La2Co3O7 (P21), (011) surface / r2SCAN meta-GGA / surface energy σ: 1.02 J m-2